At the r2SCAN level, an O atom (bonded to 2 In and 1 Ga; 2.97 Å from the defect) at interstitial H (charge -1; as H on metal; nearest metals In at 1.9 Å, In at 2.3 Å, In at 2.9 Å, Ga at 3.1 Å and Ga at 3.4 Å) in amorphous In-Ga-Zn oxide (In:Ga:Zn = 10:1:1) (remark: such values missed their lab check; a learned potential made the glass; usually not the lowest form at this charge) shows a ¹⁷O quadrupolar coupling constant C_Q of 6.32 MHz and a η_Q of 0.18. At the r2SCAN+rVV10 on rescaled rev-vdW-DF2 geometries level, a single H-for-Co substitution 3.8 Å under the terminating Si plane of CoSi₂(111) (H sits at the side of the vacancy, whose formation is included) (remark: the same calculation in rev-vdW-DF2 missed its lab check on pure metals; the thin clean slab is slightly more stable with its upper planes slid) shows a substitution energy (H taken from gaseous ½ H2, Co returned to ferromagnetic solid Co) of 2.52 eV. At the r2SCAN+rVV10 level, one N2 molecule in normal-density SiO₂ continuous random network generated by bond switching (at the transition state in the bottleneck of one simulation cell, within a ring of 7 Si and 7 O, centered 2.38 Å from the nearest atom of the unperturbed glass, shortest contact N···O 2.55 Å) (remark: the glass is a bond-switching model) shows an ω_harm of the guest (highest mode, fixed host) of 2490 1/cm, a harmonic vibrational frequency of the guest's 2nd highest mode with the glass atoms frozen of 260 1/cm, a harmonic wavenumber ν̃ of the 3rd highest guest mode in a rigid glass matrix of 220 1/cm, a 4th highest harmonic frequency of the guest (host atoms fixed) of 210 1/cm and a 5th highest harmonic frequency of the guest (host atoms fixed) of 180 1/cm. According to r2SCAN+rVV10, the ligand transfer F* + SnCl4 → Cl* + SnFCl3, which hands Cl to a top Al atom (originally bonded to 2 O and 2 F) on am-Al₂O₃ with 7.2 F per nm² of surface (surface unit cell of 1.11 nm²) (remark: one patch of a glass that a learned potential made; the surface is metastable, as it has a lower form) has a Cl-Al separation at the saddle point (bond formed in the reaction) of 2.24 angstrom, a Sn-F separation at the saddle point (bond formed in the reaction) of 2.20 angstrom, a tin-chlorine distance in the transition-state geometry, for the bond that breaks of 2.71 angstrom, a fluorine-aluminum distance in the transition-state geometry, for the bond that breaks of 1.74 angstrom and a lower bound on the magnitude of the transition-state imaginary frequency of 53 1/cm. At the HSE06 ΔSCF on r2SCAN geometries level, C on Si's site next to interstitial H in 4H-SiC in P63mc (4H polytype, charge -1, on the Si site with 4 C at 1.88 to 1.89 Å, atom: C with 1 H at 1.11 Å and 3 C at 1.62 to 1.63 Å, part of the defect) (remark: such values missed their lab check; it made C-H's shift too negative) shows a ΔE_B(C 1s) relative to the perfect-crystal C site average of 1.12 eV. At the PBEsol level, B interstitial at the Σ3 (112)[11̄0] symmetric tilt grain boundary in CsCl-type NiAl (one segregated atom for every 0.80 nm² of boundary) (remark: not checked against measurements) shows a ground-state-site segregation energy from an interstitial site in bulk NiAl (negative if energetically favourable) of -1.82 eV. At the r2SCAN+rVV10 level, Sc-doped wurtzite AlN with Sc on 33.3% of cation sites ((0001) film, -3% biaxial strain, one Al₃₂Sc₁₆N₄₈ SQS, lowest-barrier unconstrained switching path found, 48 f.u.) shows a saddle-point volume per cation site of 23.06 Å³, a c/a ratio at the saddle point of 1.682 and a calculated E_gap (at the transition state) of 3.5 eV. According to r2SCAN+rVV10, O2 adsorbed on TiN(111), with a full layer of O in the places of the next N (coverage 1.08 per nm², intact) (remark: an idealized termination; at best metastable, as a reacted form is lower in r2SCAN+rVV10; a bond of the surface opens) has a shortest bond length between an O atom of the adsorbate and an Ti atom of the surface of 1.79 angstrom and a largest adsorption-induced change in O-O bond length of 0.243 angstrom. At the PBE0-D3(BJ) level, gaseous Rh(allyl)(C2H4)2 shows a d_min(Rh-C), central atom to ligand of 2.125 angstrom, a max. Rh-C bond length (central atom to ligand) of 2.169 angstrom, an intrinsic atomic orbital partial charge on the central rhodium of 0.53 e and a central-atom Rh charge from Bader charge analysis of 0.39 e. At the harmonic transition-state theory on rev-vdW-DF2 level, the reaction AlH2F* → AlH2* + F* on Al/Ir-terminated IrAl(110) (remark: this method missed its lab check on barriers; a bond is so stretched that an adsorbate may be little more than its pieces; the saddle has no imaginary mode on a rigid slab) shows a lg(k_fwd/s⁻¹) at 200 °C of -3.7, a lg(k_fwd/s⁻¹) at 300 °C of -0.9, a lg(k_fwd/s⁻¹) at 400 °C of 1.1 and a common logarithm of the rate constant of the back reaction in s⁻¹ per site, at 300 °C and unit coverages of 11.0. According to rev-vdW-DF2, a fully strained (unrelaxed in-plane) epitaxial Co layer on Mo(110) (remark: the same calculation in r2SCAN+rVV10 missed its lab check on wetting; a layer relaxed to another structure in this method) has a first-monolayer subsurface energy relative to the surface overlayer, per atom (negative if burial is favoured) of 0.39 eV. According to HSE06-D3(BJ) on r2SCAN+rVV10 geometries, a stack of WSe2, MoSe2 and WSe2 (bottom to top) in AbA BaB AbA stacking (sites lettered from the bottom, anions in capitals, strained to a common lattice) (remark: not checked against measurements) has an electrostatic potential step Δφ across the slab (vacuum above minus below) of 0.0 mV and a P_2D (out of plane, positive upward) of 0.000 pC/m. At the r2SCAN molecular dynamics level, one impact of a neutral 25 eV Ar atom on bare W(110) (incident along the normal, on a line that passes 0.87 Å from W at the top and 0.84 Å from W 2.1 Å below the top, slab at 0 K) (remark: not checked against measurements; one trajectory, not a mean) shows an outgoing kinetic energy of the scattered argon projectile of 15.26 eV, a ratio of outgoing to incoming kinetic energy for scattered argon of 61.0 %, an angle of emergence of the backscattered Ar from the normal of 41 deg and an angle between the incident and final velocities of the scattered Ar of 139 deg. According to RPA@PBEsol//r2SCAN+rVV10, HCl adsorbed on the clean β-Ga₂O₃(010) surface (coverage 0.73 × 10¹⁴ cm⁻², molecular state) (remark: not checked against measurements; the surface is metastable, as it has a lower form; at best metastable, as a reacted form is lower in r2SCAN+rVV10) has an adsorbate binding energy E_b (more negative = stronger binding) of -0.22 eV. At the ωB97M-V/SMD//B3LYP-D4 level, the aqueous cleavage of the Si-N bond of Si(NH2)2F-NHSiH3 (a cluster model of silicon nitride) by water (helped by NH4⁺) (3 additional explicit H₂O, etchant at 1 mol L⁻¹, associative reaction path) (remark: this method missed its lab check) shows a relative electronic energy of the pre-reactive complex (separated reactants set to zero) of -42.3 kJ/mol, an electronic energy of the first transition state (Si-O bond formation) relative to the separated reactants of -21.2 kJ/mol, an electronic energy of the first intermediate (adduct) relative to the separated reactants of -34.3 kJ/mol, an electronic energy of TS2 (H transfer) relative to the separated reactants of -21.1 kJ/mol, an electronic energy of the adduct intermediate IM2 with respect to the separated reactants of -40.1 kJ/mol and a ΔE_elec of the third TS (2 H transfers) relative to the isolated reactants of -26.4 kJ/mol. According to HSE06 on r2SCAN geometries, a Zn atom (bonded to 4 O; 2.79 Å from the defect) at interstitial H (charge -1; as H on metal; nearest metals Zn at 1.6 Å, Zn at 1.7 Å, Zn at 2.6 Å, Zn at 2.6 Å and Zn at 2.8 Å) in amorphous oxide of In and Zn in the atomic ratio 1:3 (remark: such values missed their lab check; a learned potential made the glass; usually not the lowest form at this charge; includes a lasting rearrangement of the glass) has a ⁶⁷Zn quadrupolar coupling constant C_Q of 19.4 MHz.